DFT results

C3 Sc2 (I-43d, #220) was studied in RPBE//rev-vdW-DF2 (remark: not checked against measurements; has imaginary modes), where its ΔGf(200 °C), harmonic approximation equals -0.304 eV per atom, its ΔGf(300 °C), harmonic approximation equals -0.310 eV per atom and its ΔGf(400 °C), harmonic approximation equals -0.317 eV per atom.

the GeCl(OH)⁺ + OH + 2e⁻ channel in electron ionization of gas-phase GeCl(OH)2 was studied in ωB97M-V//ωB97X-D3(BJ) (remark: not checked against measurements), where its 0 K thermochemical threshold energy equals 12.01 eV.

Within r2SCAN+rVV10//rev-vdW-DF2, Me-amd adsorbed on Al/Ni-terminated NiAl(110) precovered with 12.8 Al per nm² (0.94 nm² cell, Me-amd: N,N'-dimethylacetamidinate) (remark: the same calculation in rev-vdW-DF2 missed its lab check on clean surfaces) is found to have a ΔEf (vs. CH4(g), NH3(g), H2(g)) of 3.33 eV and a change in E_ads with respect to the pristine surface (positive = less strongly bound) of -0.38 eV.

the first intermediate in Ge–O bond rupture by aqueous H2PO4⁻ attack on a Ge(OH)3–OGe(OH)3 cluster representing GeO2 (3 further explicit waters, etchant at 1 mol/L, associative path; at this point: adduct) was studied in ωB97M-V/SMD//B3LYP-D4, where its Ge-O Wiberg bond order (bond to the leaving group) equals 0.69, its IAO charge on the central Ge atom equals 1.73 e and its net atomic charge of the leaving O from IAO population analysis equals -0.95 e.

Within r2SCAN+rVV10//rev-vdW-DF2, the dissociation of adsorbed CHCN into adsorbed CH and CN on the Si-terminated CoSi2(111) surface (remark: not checked against measurements) is found to have a ΔEr (each adsorbed species calculated separately) of 0.81 eV.

the reaction NiCp2(g) + 1/3 Si3H8(g) → NiSi(s) + 2 CpH(g) + 1/3 H2(g) was studied in r2SCAN+rVV10//rev-vdW-DF2 (remark: this method missed its lab check, putting depositions too far uphill), where its electronic energy of reaction equals -1.75 eV, its ΔG_rxn (200 °C, each gas at 1 bar) equals -2.21 eV, its ΔG_rxn (300 °C, each gas at 1 bar) equals -2.32 eV and its ΔG_rxn (400 °C, each gas at 1 bar) equals -2.43 eV.

the asymmetric 35.4° grain boundary (1 -4 1)/(-11 -4 5) (Σ27) in CsCl-type ScAl was studied in DFT-r2SCAN (remark: a lower structure may exist; may depend on the cell's size), where its interfacial excess volume per unit area equals 0.41 Å, its d_min(Al-Al) equals 2.54 Å, its nearest-neighbour Al–Sc spacing (minimum) equals 2.73 Å and its d_min(Sc-Sc) equals 3.02 Å.

MoOCl(a) → MoO(a) + Cl(a) on the Si-terminated (112) face of the tetragonal polymorph of MoSi2 was studied in optB88-vdW//rev-vdW-DF2 (remark: this method puts whole depositions too far uphill), where its ΔEr (each adsorbed species calculated separately) equals 0.14 eV.

a C dangling bond (backed by three C, a C on a Si site of the top layer) near the interface of SiO2 on the polar faces of 4H-SiC (model 4) (0.9 Å into the 4H-SiC from interface 1, the Si face, (0001), of 4H-SiC against SiO2, total charge 0, reaction: C-H + H′2 → C-H′ + HH′) was studied in HISS (remark: one path at one site in one model; the same calculation in HSE06 missed its lab check), where its E(initial) w.r.t. isolated passivated site (q = 0) + gas-phase H2 equals 0.18 eV, its energy at the top of the reaction barrier, taking the isolated uncharged passivated site plus H2 in vacuum as zero equals 4.79 eV and its final-state energy relative to the isolated neutral passivated site and gas-phase H2 equals 0.18 eV.

A Ta substitutional (TaSi) in diamond cubic elemental silicon (Fd-3m, #227) (charge -1, spin 1, about Td symmetry, nucleus: Si with 3 Si at 2.34 Å and 1 Ta at 2.49 Å, 2.49 Å from the atom with the most spin, mean of 4 alike) was studied in DD-PBE0 on HSE06 geometries (remark: the isotropic part lacks core polarization), where its Fermi-contact hyperfine coupling a for silicon-29 equals 23.3 MHz and its A_dip(²⁹Si) (A∥ = A_iso + 2A_dip) equals 0.48 MHz.

the Xe–Ir pair (neutral atoms, isolated) (lowest-energy spin-unrestricted solution found) was studied in scalar-relativistic r2SCAN, where its number of excess majority-spin electrons at a distance of 2.6 Å equals 3 and its number of excess majority-spin electrons at a distance of 2.8 Å equals 3.

Within r2SCAN+rVV10, coherently strained Mo on V(100) (3 ML coverage) (remark: the slab's magnetism may be an artefact) is found to have an electron work function of 4.11 eV, a min. distance, first deposited layer to substrate vanadium atoms of 2.61 Å, a net Bader charge per atom of the first layer of -0.36 e, an absolute Hirshfeld spin moment per atom of the top layer of 0.03 μB and an Ed − EF of the surface layer of 0.01 eV.

Within DFT-PBEsol, the solute Sn on the (0001) surface of Ru (P63/mmc) (unreconstructed, with the B step (close-packed, with a triangular microfacet), on the vicinal (01-19) surface with terraces 10.5 Å wide on average, between A and B steps in turn, one Sn per 8.1 Å of step, with Sn as an adatom on the terrace, in an fcc hollow) (remark: not checked against measurements; on a coarse k-mesh) is found to have a relative energy (lowest-energy terrace adatom site set to zero) of 0.10 eV.

The initial uptake of tetrakis(dimethylamido)hafnium after the inhibitor p-toluidine (100 Pa; a layer with a one-molecule gap in each cell wherever it stays) on W(110) (bare) against a-Si3N4 terminated by NH2 at 4.3 per nm² and NH at 4.3 per nm² (precursor partial pressure 10 Pa) was studied in transition-state theory on r2SCAN+rVV10 (no better than guessing on published processes) (remark: this method missed its lab check on sticking probabilities; first steps on ideal surfaces, not a film's selectivity; one patch of a glass that a learned potential made; the slab has a lower form; this approach missed its lab check on selectivity; uptake on W(110) may be too low), where its log10 of the ratio of the uptake rate on W(110) to that on Si3N4 at 150 °C equals 0.5, its log10 of the ratio of the uptake rate on W(110) to that on Si3N4 at 250 °C equals 0.2 and its log10 of the ratio of the uptake rate on W(110) to that on Si3N4 at 350 °C equals 0.1.

Within r2SCAN with HSE06 band edges, Sn replacing Te (SnTe) in α-tellurium(IV) oxide (remark: a charge may not be stable) is found to have a zero-phonon line for hole capture in charge state -1 of 2.36 eV, an E_rel (h⁺ capture at q = -1) of 1.09 eV, a ⟨ħω⟩ (h⁺ capture, initial q = -1) of 46 meV, a classical barrier ΔEb for non-radiative hole capture in the -1 charge state of 0.37 eV and an emission bandwidth at 300 K for hole capture by a center of charge -1 of 0.63 eV.

Within B2GP-PLYP-D3(BJ)//ωB97X-D3(BJ), the gas-phase dissociative ionization e⁻ + BO → B + O⁺ + 2 e⁻ (remark: not checked against measurements) is found to have a 0 K thermochemical threshold energy of 21.96 eV.